r²SCAN gives Zr substituting for Al at the Σ5 (210)[001] symmetric tilt grain boundary in CsCl-type NiAl (one Zr atom per 0.37 nm² of boundary, pulled along its normal at 0 K with the lateral lattice held, 88-site bicrystal 5.7 Å across at its narrowest with boundaries 14 Å apart, strain counted from the clean bicrystal's length) a distance between the Al-Ni neighbours that the load stretches most (at 0% strain) of 2.84 Å and a max. cavity radius r_max (to nearest nucleus, ε = 0%) of 2.0 Å.